Calculated properties

Q: What does r2SCAN+rVV10 give for Ca5Sn2As6 (Pbam, no. 55)?
A: The electron mass parallel to the c-axis is 0.15 m₀, the electron effective mass along b is 0.22 m₀ and the electron effective mass along [100] is 0.27 m₀.

Task: estimate the r2SCAN+U shifted to the HSE06 gap result for Li2Cr3NbO8 (P63mc, no. 186).
Answer: refractive index at 589 nm (E ⊥ c) 2.20 and refractive index at 589 nm for light polarized along c 2.18

Q: What does HSE06 give for CoSc2IO8 (Cmmm)?
A: The computed bandgap is 3.23 eV.

Q: What does r2SCAN give for FeRh2 (P-3m1, no. 164)?
A: The ⟨q_Bader⟩(Fe) is 0.55 e and the ⟨q_Bader⟩(Rh) is -0.27 e.